DFT results

At the GGA-PBE level, CdMnTe₂ (space group Cmmm, no. 65) (biaxial ε∥ = +1%, (100) plane) shows a net moment of 0.0 μB per atom. At the r²SCAN level, NbVSi₂ (space group Immm, no. 71) shows a density of states within about 0.2 eV of the Fermi level of 0.568 states/eV per atom and a mean Fermi velocity of 5.749 10⁵ m/s. At the SevenNet-l3i5 (machine-learned potential) level, Cu3Au-type LiAu₃ shows a bulk modulus of 98 GPa. According to GGA-PBE, Tb2BiO2 (space group I4/mmm) has a density of states within about 0.2 eV of the Fermi level of 1.738 states/eV per atom, a spin polarisation near the Fermi level of -92.77 % and a largest spin moment on one atom of 5.756 μB.